BiPtGaO$_{6}$ in P-31c by r2SCAN -> bismuth electric field gradient (V$_{zz}$) -7.02 ×10²¹ V/m², EFG asymmetry (Bi) 0.00, Bi quadrupolar coupling constant C$_{Q}$ (absolute value) 71.6 MHz, position of the highest-frequency peak in the bismuth NQR spectrum 11.9 MHz, gallium electric field gradient (V$_{zz}$) 1.54 ×10²¹ V/m², EFG asymmetry (Ga) 0.00
MgGa$_{2}$HfO$_{6}$ in R3 by r2SCAN -> energy above the convex hull 103 meV per atom, cohesion energy 5.79 eV per atom, density 6.94 g cm⁻³, ΔE$_{f}$ with SOC -2.712 eV per atom
YScZn$_{2}$Sn$_{2}$ in P6$_{3}$/mmc by r2SCAN -> smallest zinc–zinc separation d$_{min}$ 2.61 Å, closest Zn–Sn contact distance 2.65 Å, closest Sc–Zn contact distance 2.85 Å, closest Y–Sn contact distance 3.14 Å
Ni$_{5}$Pd in Pmmn by r2SCAN -> mean atoms-in-molecules (AIM) basin volume for Ni 10.7 Å3, mean atoms-in-molecules (AIM) basin volume for Pd 14.6 Å3
CaNiCuSi in R3m by r2SCAN -> ρλ along the worst axis 69.8 ×10⁻¹⁶ Ω m²
NiAsO$_{2}$ in R-3m by HSE06 -> calculated bandgap energy 0.00 eV
Ba$_{2}$Au$_{4}$AlSn$_{3}$ in P-4m2 by r2SCAN -> plasma frequency 4.77 eV, rms electron group velocity at E$_{F}$ 7.37 ×10⁵ m/s, ρ·λ 16.2 ×10⁻¹⁶ Ω m², minimum unscreened plasma frequency 3.83 eV, maximum plasma frequency 5.18 eV, resistivity–mean free path product along the best axis 13.7 ×10⁻¹⁶ Ω m²
GdCo2B2C in I4/mmm by r2SCAN -> CIELAB lightness L* 80, colour parameter a* -1, CIELAB b* 1, chroma (C*$_{ab}$) 2
PbRuF$_{7}$ in P-1 by r2SCAN+rVV10 shifted to the HSE06 gap -> static index of refraction (electronic only) 1.89, optical permittivity ε$_{opt}$ 3.58, refractive index n (λ = 589 nm) 1.96, optical birefringence (λ → ∞) 0.025, Δn at 589 nm 0.031, Abbe number 15
CaCu$_{7}$O$_{12}$ in Im-3 by r2SCAN -> magnetic moment 0.00 μB/atom
CuAuZn$_{2}$ in I-4m2 by r2SCAN -> calculated bandgap energy 0.00 eV
Na4BiInO6 in C2 by r2SCAN shifted to the HSE06 gap -> direct absorption edge (α = 1 μm⁻¹) 3.35 eV, calculated onset energy in excess of the band gap E$_{g}$ 0.33 eV, direct absorption edge (α = 10 μm⁻¹) 3.73 eV, absorption coefficient at 589 nm from direct transitions 0.00 per μm, ideal solar cell efficiency for a 0.5 μm thick absorber with direct absorption only 2.1 %